DFT results

SevenNet-l3i5 (machine-learned potential) predicts that tetragonal VRuAu₂ intermetallic [P4/mmm] has a volume of 15.8 Å3/atom.
PET-OMat-S (machine-learned potential) gives TiTaMo2 [F-43m] (remark: without LO-TO splitting) a highest-frequency Γ mode without LO–TO splitting of 254 cm^-1.
PET-OMat-S (machine-learned potential) gives orthorhombic Mg₂Al₃In₃ intermetallic [C222] a bulk elastic modulus of 52 GPa.
DFT (PBEsol) predicts that rhombohedral cadmium indium gallium oxide Cd₂InGa₃O₈ [R3̄m] has a conduction-band effective mass of 0.18 m_0.
vdW-DF-C09 gives tetragonal CHN (pressurized to 1.5 GPa) (remark: without LO-TO splitting) a highest-frequency Γ mode without LO–TO splitting of 2804 cm^-1.
HSEsol predicts that orthorhombic LaIrCu intermetallic [Imma] has a volume of 17.9 Å3/atom.
DFT (PBEsol) predicts that TaMo2Pt [Ama2] has a transverse sound velocity v_t of the polycrystalline aggregate of 2.663 km s⁻¹ and an elastic-constant Debye temperature T_D of 354.2 K.
WC predicts that monoclinic titanium zinc nitride Ti₂ZnN [C2/m] has a calculated bandgap energy of 0.00 eV.
N12-SX gives monoclinic HfK₂F₄BrCl [Cm] (pressurized to 3 GPa) a calculated minimum direct energy gap of 6.655 eV.
DFT (PBEsol) predicts that monoclinic barium strontium hafnium sulfide Ba₃SrHf₂S₈ [C2] has an elastic-constant Debye temperature T_D of 179.5 K.
DFT (PBEsol) predicts that tetragonal gold mercury lead telluride Au₂HgPbTe₄ [I4̄2m] has a lowest optical-branch frequency at the BZ center (negative for an imaginary mode) of 23.88 cm^-1.
SCAN predicts that cubic Ag₃Ga intermetallic [Pm3̄m] has a volume of 16.7 Å3/atom.
HSE06 hybrid DFT predicts that trigonal thallium zinc rhodium iodide TlZnRhI₆ [P312] (cell parameters taken from TlCdRhI₆) has a calculated minimum direct energy gap of 2.199 eV.
SevenNet-0 (machine-learned potential) predicts that tetragonal Hg₅S₄Te [I4̄m2] has a volume of 28.9 Å3/atom.
HSE06 hybrid DFT predicts that tetragonal Co₄Ru₂ScZrC₂ [I4/mmm] has a formation energy of -0.25 eV atom⁻¹.
rVV10 predicts that monoclinic Sc₂LaBr₃At₆ [Cm] has a formation energy of -1.39 eV atom⁻¹.
revM11 predicts that SnCl3Br [Pmn21] (at 3 GPa) has a calculated bandgap energy of 9.25 eV.
r2SCAN meta-GGA predicts that Na4PdPtSe4 [Cm] has a directionally averaged hole effective mass (harmonic mean) of 1.145 m_0, a max. Γ phonon freq. (computed cell) of 235.4 cm^-1 and an alloy formation enthalpy from the Cmc21 parent compounds Na₂PtSe₂ and Na₂PdSe₂ of 0.034 meV/atom.
r2SCAN meta-GGA predicts that ZnInGaTeS3 [P1] has a formation energy of -0.75 eV atom⁻¹.
SCAN+rVV10 gives tetragonal V₂MoAl intermetallic [P4₂/mmc] a density of states N(E) averaged over approximately E_F ± 0.2 eV of 1.189 states/eV per atom.
DFT-LDA gives SrSnPbTe3 [Imm2] (remark: doubtful) a direction-averaged optical dielectric constant of 17.96 and a static refractive index n(0) averaged over directions of 4.237.
DFT (PBEsol) predicts that rhombohedral cesium mercury antimonide CsHgSb [R3m] has a bulk elastic modulus of 21 GPa.
PET-OMat-S+D3(BJ) (machine-learned potential) predicts that tetragonal ZrGeO₄ [I4̄m2] has an elastic modulus C44 of 34.70 GPa, a Poisson's ratio (Hill) of 0.370, an isotropic aggregate V_P of 6.937 km s⁻¹, a transverse sound velocity v_t of the polycrystalline aggregate of 3.154 km s⁻¹ and an elastic-constant Debye temperature T_D of 454.5 K.
r²SCAN+SOC gives BaPb2SnTe4 [P2/m] a calculated minimum direct energy gap of 0.346 eV.